Compound & Case & Method & Remark & Fermi-referenced Rh 3d5/2 XPS binding energy calibrated to a single measured peak [eV] & Rh 3d5/2 relative binding energy (substrate line set to zero) [eV] \\
\hline
bare Rh(111) & surface Rh atom (bonded to 9 Rh, and to Ti of the adsorbate; level with the adsorbate-free surface's top heavy atom) beside intact adsorbed TiF4, coverage 1.01 per nm² & PBEsol ΔSCF on r2SCAN+rVV10 geometries & its lab check passed, but had no case like this & 306.93 & -0.29 \\